Calculated properties

molybdenum nitride (MoN) (P6<sub>3</sub>/mmc, no. 194), Zn incorporated on the Mo sublattice (site 1 of 2), 1/16 substitution by HSE06 (remark: doubtful: it includes the strain energy of another functional's geometry) -> substitution energy 1.30 eV
intermetallic Ca<sub>2</sub>PdIn (P4/mmm, no. 123), neutral Ca monovacancy, 32-atom cell, chemical potentials of the pure elements by HSE06 (remark: doubtful: it includes the strain energy of another functional's geometry) -> energy of formation 1.02 eV
Ga4AlN3P2 (C2), In substituting for Ga (4-fold site), 1 in 12 by GW (G0W0@PBE) -> calculated largest E<sub>g</sub> near the Fermi energy 2.127 eV, calculated ε(lowest unoccupied) − ε(highest occupied) 2.127 eV
MgMnZn6 (Amm2), (010) surface, 8.3 Å film by HSE06 (remark: doubtful) -> E<sub>vac</sub> − E<sub>F</sub> 3.84 eV
wurtzite InP (P63mc), Al substituting for In, 1 in 24 by r2SCAN+SOC (remark: doubtful: it includes the strain energy of another functional's geometry) -> substitution energy -0.65 eV
YSi2 (P6/mmm) by optB88-vdW -> N(E) within ~0.4 eV of E<sub>F</sub> 0.532 states/eV per atom
AgFeZr2F11 (C2/m), Y substituting for Zr, 1 in 4 by r2SCAN -> net spin magnetisation per cell 9 μB, max. atomic spin moment m<sub>s</sub> 3.953 μB
intermetallic TiNiCu<sub>2</sub> (P4/nmm, no. 129), (001) face, 10.4 Å thin film by TM -> E<sub>vac</sub> − E<sub>F</sub> 4.77 eV
galena (PbS), Pd incorporated on the Pb sublattice, 1/16 substitution by optB88-vdW (remark: doubtful: it includes the strain energy of another functional's geometry) -> substitution energy 2.49 eV
intermetallic PtPd<sub>4</sub>Ag<sub>2</sub>Au<sub>2</sub> (Immm, no. 71) by PET-OMAD-S (machine-learned potential) -> G<sub>H</sub> 49.26 GPa, modulus of elasticity (Hill average) 135.0 GPa, Γ-point frequency of the computational cell's topmost phonon branch 184.8 1/cm, E<sub>mix</sub> (ref. PtPd<sub>4</sub>Ag<sub>4</sub> and PtPd<sub>4</sub>Au<sub>4</sub>, both I4/mmm) -7.295 meV atom⁻¹, Hill-averaged Poisson ratio 0.370, longitudinal wave speed c<sub>L</sub> in a polycrystal 4.037 km/s
cubic CrN, Ge incorporated on the Cr sublattice, 1/16 substitution by PBEsol (remark: not the ground state) -> N(E) within ~0.4 eV of E<sub>F</sub> 0.895 states/eV per atom, spin polarization near the Fermi level 49.79 %, net spin magnetisation per cell 29.1 μB, max. atomic spin moment m<sub>s</sub> 1.764 μB
C15 Ir<sub>2</sub>Pu, neutral Pu monovacancy, 24-atom simulation cell, Pu-rich chemical potentials by PET-OMat-S (machine-learned potential) -> energy of formation 3.67 eV